Computed values

Calculations on SnGe2Se3 [P3m1] with r2SCAN+rVV10 and r2SCAN yield a Frohlich constant for electrons of 0.324, an electron-polaron binding energy E_b of 6.4 meV, an effective mass of the electron polaron of 0.25 m_e and an effective LO phonon energy ħω_LO of 20 meV.